Computed values

Q: What does rev-vdW-DF2//r2SCAN+rVV10 give for the reaction [C4H9S]* + HfCpCl3 → Cl* + [C4H9S]Hf(C5H5)Cl2 (HfCpCl3 = trichloro(cyclopentadienyl)hafnium) at a full inhibitor layer of butanethiol (bound by BuSH → C4H9S* + ½ H2; 5.7 per nm²), less one molecule per cell, on bare ruthenium(0001) (1.57 nm² cell) (remark: not checked against measurements)?
A: The E(separated products) − E(separated reactants) is 0.77 eV.